DFT results

compound & space group & theory & remark & highest phonon wavenumber at q = 0 (without LO–TO splitting) [cm⁻¹] \\
\hline
tetragonal NaGaS$_{2}$ & No. 122 & DFT (PBEsol) & without LO-TO splitting & 370 \\